{"compound": "CaY2Ag3In3", "space_group": "Amm2, #38", "method": "r2SCAN", "remark": "metallic, and in good metals electrons carry most of the heat", "ratio of bulk modulus to shear modulus": 2.68, "speed of longitudinal sound waves [km s⁻¹]": 3.78, "vt [km s⁻¹]": 1.89, "mean sound speed [km s⁻¹]": 2.12, "Debye characteristic temperature [K]": 221, "glass limit of κ_lat [W/m-K]": 0.51}
{"compound": "Ag3MnCr2Se6", "space_group": "C2/m, #12", "method": "r2SCAN", "remark": "metallic, and in good metals electrons carry most of the heat", "ratio of bulk modulus to shear modulus": 3.82, "speed of longitudinal sound waves [km s⁻¹]": 3.89, "vt [km s⁻¹]": 1.71, "mean sound speed [km s⁻¹]": 1.93, "Debye characteristic temperature [K]": 212, "glass limit of κ_lat [W/m-K]": 0.55}
{"compound": "Ca5Mo2N7", "space_group": "P-1, #2", "method": "r2SCAN", "ratio of bulk modulus to shear modulus": 2.02, "speed of longitudinal sound waves [km s⁻¹]": 6.15, "vt [km s⁻¹]": 3.35, "mean sound speed [km s⁻¹]": 3.74, "Debye characteristic temperature [K]": 445, "glass limit of κ_lat [W/m-K]": 1.1}
{"compound": "SrNi2", "space_group": "C2/m, #12", "method": "r2SCAN", "remark": "metallic, and in good metals electrons carry most of the heat", "ratio of bulk modulus to shear modulus": 2.55, "speed of longitudinal sound waves [km s⁻¹]": 4.19, "vt [km s⁻¹]": 2.12, "mean sound speed [km s⁻¹]": 2.38, "Debye characteristic temperature [K]": 264, "glass limit of κ_lat [W/m-K]": 0.65}
{"compound": "Mg2Pd3Ag", "space_group": "P4/mmm, #123", "method": "r2SCAN", "remark": "metallic, and in good metals electrons carry most of the heat", "ratio of bulk modulus to shear modulus": 3.29, "speed of longitudinal sound waves [km s⁻¹]": 4.40, "vt [km s⁻¹]": 2.04, "mean sound speed [km s⁻¹]": 2.30, "Debye characteristic temperature [K]": 274, "glass limit of κ_lat [W/m-K]": 0.75}
{"compound": "C4H4ClCuN2S", "space_group": "P-1, #2", "method": "r²SCAN+rVV10", "ratio of bulk modulus to shear modulus": 2.26, "speed of longitudinal sound waves [km s⁻¹]": 3.74, "vt [km s⁻¹]": 1.97, "mean sound speed [km s⁻¹]": 2.21, "Debye characteristic temperature [K]": 289, "glass limit of κ_lat [W/m-K]": 0.83}
{"compound": "NaZr2TiF11", "space_group": "C2/m", "method": "r²SCAN+U", "ratio of bulk modulus to shear modulus": 2.61, "speed of longitudinal sound waves [km s⁻¹]": 5.44, "vt [km s⁻¹]": 2.74, "mean sound speed [km s⁻¹]": 3.07, "Debye characteristic temperature [K]": 373, "glass limit of κ_lat [W/m-K]": 1.0}
{"compound": "Cu3Al14S24", "space_group": "Cm, #8", "method": "r2SCAN", "ratio of bulk modulus to shear modulus": 2.10, "speed of longitudinal sound waves [km s⁻¹]": 6.97, "vt [km s⁻¹]": 3.76, "mean sound speed [km s⁻¹]": 4.20, "Debye characteristic temperature [K]": 477, "glass limit of κ_lat [W/m-K]": 1.2}
{"compound": "BaSr2Mn2Si4O14", "space_group": "C2, #5", "method": "r²SCAN+U", "ratio of bulk modulus to shear modulus": 2.32, "speed of longitudinal sound waves [km s⁻¹]": 6.27, "vt [km s⁻¹]": 3.28, "mean sound speed [km s⁻¹]": 3.67, "Debye characteristic temperature [K]": 467, "glass limit of κ_lat [W/m-K]": 1.3}
{"compound": "O1-lithium titanium disulfide", "method": "r2SCAN", "ratio of bulk modulus to shear modulus": 1.28, "speed of longitudinal sound waves [km s⁻¹]": 6.36, "vt [km s⁻¹]": 3.94, "mean sound speed [km s⁻¹]": 4.34, "Debye characteristic temperature [K]": 512, "glass limit of κ_lat [W/m-K]": 1.2}
{"compound": "Pd4AuIn", "space_group": "C2/m, #12", "method": "r2SCAN", "remark": "metallic, and in good metals electrons carry most of the heat", "ratio of bulk modulus to shear modulus": 3.63, "speed of longitudinal sound waves [km s⁻¹]": 4.19, "vt [km s⁻¹]": 1.88, "mean sound speed [km s⁻¹]": 2.12, "Debye characteristic temperature [K]": 251, "glass limit of κ_lat [W/m-K]": 0.70}
{"compound": "Sr8CaP6", "space_group": "R-3, #148", "method": "r²SCAN+rVV10", "ratio of bulk modulus to shear modulus": 2.12, "speed of longitudinal sound waves [km s⁻¹]": 4.41, "vt [km s⁻¹]": 2.37, "mean sound speed [km s⁻¹]": 2.65, "Debye characteristic temperature [K]": 255, "glass limit of κ_lat [W/m-K]": 0.53}